{"compound": "Pd5Al2", "space_group": "C2/c, No. 15", "method": "DFT-HSE06", "density of states within about 0.4 eV of the Fermi energy [states/eV per atom]": 0.291}
{"compound": "Sc3PdNi2", "space_group": "P4/mmm", "system": "Fe substituting for Ni, 1 in 8", "method": "DFT (LDA)", "density of states within about 0.4 eV of the Fermi energy [states/eV per atom]": 0.696}
{"compound": "Sr2Pt3InGe4", "space_group": "P-4m2", "system": "neutral Pt vacancy (5-fold site), 30-atom cell", "method": "HSE12", "density of states within about 0.4 eV of the Fermi energy [states/eV per atom]": 0.320}
{"compound": "In7Sn3", "space_group": "P63mc, No. 186", "system": "cadmium on the indium site (CdIn) (6-fold site), 1 in 28", "method": "DFT-r2SCAN", "density of states within about 0.4 eV of the Fermi energy [states/eV per atom]": 0.495}
{"compound": "Pd5AgSn3", "space_group": "P63/mcm, No. 193", "method": "DFT-PBEsol", "density of states within about 0.4 eV of the Fermi energy [states/eV per atom]": 0.344}
{"compound": "4H hexagonal Ag", "system": "substitutional scandium (ScAg) (site 2 of 2), 1 in 36", "method": "r2SCAN+rVV10+SOC", "remark": "doubtful: the k-mesh, or the interpolation on it, may be too coarse", "density of states within about 0.4 eV of the Fermi energy [states/eV per atom]": 0.289}
{"compound": "Ba3ScRu2O9", "space_group": "P-3m1, No. 164", "method": "OFR2", "density of states within about 0.4 eV of the Fermi energy [states/eV per atom]": 0.508, "maximum site-projected spin moment [μ_B]": 1.202}
{"compound": "FeSi2", "space_group": "P4/mmm, No. 123", "system": "beryllium on the silicon site (BeSi), 1 in 16", "method": "rMS-RPBEl", "density of states within about 0.4 eV of the Fermi energy [states/eV per atom]": 0.222}